DFT results

[HSE06 hybrid DFT] O vacancy in the vicinity of the a-InGaZnO₄/a-SiO₂ interface (model no. 2), 1.3 Å into the a-InGaZnO₄ from interface 2 (remark: one site in one model; one charge is only metastable; the glass itself may hold the carrier; a lower structure may be missing; this method missed its lab check): transition level above valence band of amorphous InGaZnO4 (+2/0) = 2.74 eV
[TASK] oxygen-vacancy–hydrogen complex near the interface of an amorphous HfO₂ film on amorphous InGaZnO₄, 1.0 Å into the a-InGaZnO₄ from interface 1 (remark: one site in one model; one charge is only metastable; the passivant doesn't stay bonded at the defect; includes a wider rearrangement of the stack; its depth differs with its charge; the same calculation in HSE06 missed its lab check): transition level above valence band of amorphous InGaZnO4 (+1/0) = 3.62 eV
[HISS] oxygen-vacancy–hydrogen complex near the interface of an amorphous Al₂O₃ film on amorphous InGaZnO₄, 0.7 Å into the a-InGaZnO₄ from interface 2 (remark: one site in one model; the glass itself may hold the carrier; the passivant doesn't stay bonded at the defect; an unsure charge correction; the same calculation in HSE06 missed its lab check): transition level above valence band of amorphous InGaZnO4 (+3/+1) = 3.39 eV